* Br6 Cu2 Rh1 (C2/m): r2SCAN+U+rVV10 magnetization 0.054 T, spin polarisation at the Fermi level -100 %
* RhPd14Cu (Amm2): r²SCAN magnetization 0.34 T, spin polarisation at the Fermi level -65 %